compound & symmetry & theory & effective mass of electrons [m0] \\
\hline
Li2SrSiS4 & I-42m & DFT (r2SCAN) & 0.46 \\
Zn2VIO7 & Pc & DFT (r2SCAN) & 2.70 \\
CdCo4O8 & C2/m & r2SCAN+U & 6.20 \\
Sb6O5F8 & P1 & r2SCAN+rVV10 & 2.30 \\